the aqueous conversion of [Ti(C6H5O7)(OH)(H2O)2] (octahedral, singlet, ligand bound by 1 alcohol O and 2 carboxyl O, protonated at carboxyl O) to [Ti(C6H6O7)(OH)2(H2O)2] (octahedral, singlet, ligand bound by 1 alcohol O and 1 carboxyl O, protonated at carboxyl O ×2) (balanced by liquid water; ligand, in any protonation state: citrate) was studied in ωB97M-V/SMD//B3LYP-D4 with 12 explicit outer waters and a learned potential's vibrations (remark: not checked against measurements; unsure by about 10 kJ/mol), where its standard Gibbs free energy change at 25 °C equals 5.0 kJ/mol.
the aqueous conversion of [InF(H2O)5]²⁺ (octahedral, singlet) to [InF(H2O)7]²⁺ (dodecahedral, singlet) (balancing H2O in the liquid state) was studied in ωB97M-V/SMD//B3LYP-D4 with no outer waters (remark: not checked against measurements), where its standard Gibbs free energy change at 25 °C equals 33.0 kJ/mol.
Within LC-ωPBE-D3(BJ)/SMD//B3LYP-D4 with no outer waters, the aqueous conversion of [ZnF2(OH)(H2O)]⁻ (tetrahedral, singlet) to [ZnF2(OH)]⁻ (trigonal planar, singlet) (balancing H2O in the liquid state) (remark: not checked against measurements) is found to have a standard Gibbs free energy change at 25 °C of 13.6 kJ/mol.
the aqueous conversion of [Ce(C2H3O2)2(H2O)6]⁺ (capped square antiprismatic, doublet, ligand bound by 3 carboxyl O) to [Ce(C2H3O2)2(H2O)5]⁺ (tricapped trigonal prismatic, doublet, ligand bound by 4 carboxyl O) (balanced by liquid water; ligand, in any protonation state: acetate) was studied in LC-ωPBE-D3(BJ)/SMD//B3LYP-D4 with no outer waters (remark: not checked against measurements), where its standard Gibbs free energy change at 25 °C equals -9.3 kJ/mol.